| crystal | symmetry | case | theory | remark | electron affinity [eV] |
|---|---|---|---|---|---|
| lead tantalum ruthenium oxide Pb2TaRuO6 | R-3 | (11-20)-oriented surface, 11.3 Å film | DFT (r2SCAN) | - | 4.48 |
| indium bismuth telluride InBiTe2 | R-3m | (11-20)-oriented surface, 9.0 Å film | LAK | - | 3.76 |
| strontium copper selenide SrCu2Se2 | P-3m1 | (11-20)-oriented surface, 8.2 Å film | DFT (r2SCAN) | - | 2.48 |
| lanthanum chromium oxide La2CrO6 | C2/c | (001)-oriented surface, 12.0 Å film | HISS+SOC | - | 2.70 |
| calcium magnesium sulfide CaMg2S3 | Immm | (010)-oriented surface, 13.5 Å film | DFT (LDA) | - | 2.46 |
| Ga2TeS | - | neutral S-on-Te antisite in a sheet, 32-atom cell | DFT (LDA) | doubtful | 4.64 |
| hafnium iron germanide HfFe4Ge6 | I-42m | (001)-oriented surface, 13.0 Å film | HISS | - | 4.76 |
| (010)-oriented BaO6Cl2 surface | Fdd2 | 6.7 Å film | r²SCAN+rVV10 | - | 1.50 |
| (010)-oriented Cd4HgSeTe4 surface | Cm | 9.1 Å film | DFT-PBEsol | - | 4.04 |
| lanthanum selenide La2Se3 | P2_1/m | (010)-oriented surface, 10.6 Å film | DFT (LDA) | - | 4.41 |
| (100)-oriented ordered Mg0.2Cd0.8S surface | I-4m2 | 8.2 Å film | DFT (r2SCAN) | - | 3.99 |
| CeTi2O6 | P-31m | (11-20) surface, 7.6 Å film | HSE12 | - | 4.04 |